* gamma′-Ni3Al in Pm-3m: LDA volume 10.5 Å³/atom